DFT results

Compound  Space group  System  Theory  Remark  Result
Al4P3As  P-4m2  +2% biaxial strain in the (001) plane, other dimensions held  GGA-PBEsol  -  strain energy E_s 9.346 meV per atom; average in-plane stress (tensile positive) 3.428 GPa
LiInSe2  R-3m  -  TM  -  heat of formation -0.87 eV/atom
SnTiTe4  P3m1  on the lattice of ZrSnTe4  r²SCAN+rVV10  -  electronic density of states near the Fermi level (within about 0.2 eV) 0.433 states/eV per atom
Ba5Te3SSe  Cm  -  GGA-PBEsol  -  volume 38.3 Å³ per atom
In4NAs3  P3m1  at 3 GPa  HSE  -  calculated band gap 0.00 eV
GaInZn2Ag4  Cmmm  +0.75% uniaxial strain along [001]  GGA-PBEsol  without LO-TO splitting  maximum zone-center phonon frequency (no LO-TO splitting) 177 1/cm
AlZn3Rh4  I4/mmm  -  SevenNet-l3i5 (machine-learned potential)  -  heat of formation -0.62 eV/atom
Ga2CuRh3  P-3m1  -  HSE  -  electronic density of states near the Fermi level (within about 0.2 eV) 0.293 states/eV per atom
HfNb3  Fm-3m  -  TPSS  -  volume 18.7 Å³ per atom
anti-NiAs-type niobium(III) nitride  -  +0.8% uniaxial strain along [0001]  LDA (VWN)  -  electronic density of states near the Fermi level (within about 0.2 eV) 0.211 states/eV per atom; average v_F 4.271 10⁵ m/s
Au7Pd  Fm-3m  -  HSE  -  lowest q = 0 optical phonon frequency ν_opt (minus sign if imaginary) 58.65 1/cm
Cs4K2Rb2SeS3  Fmm2  -  r²SCAN+rVV10+SOC  doubtful: it includes the strain energy of another functional's geometry  mixing energy relative to Cs2KRbS2 and Cs2KRbSe2 in the P-4m2 structure 1.598 meV per atom
SnRuCo2  Fm-3m  -  PET-OMat-S (machine-learned potential)  doubtful: the cell is unstable against strain in DFT  C11 163.3 GPa; C12 175.7 GPa; C44 90.56 GPa
Pt5W  P-62m  at 6 GPa  HSE12s  -  volume 14.7 Å³ per atom
Zn2TiHf  Fm-3m  -  r²SCAN  -  room-temperature resistivity 22.6 μΩ·cm
ScSiTe3  P-31m  -  LDA  -  volume 28.6 Å³ per atom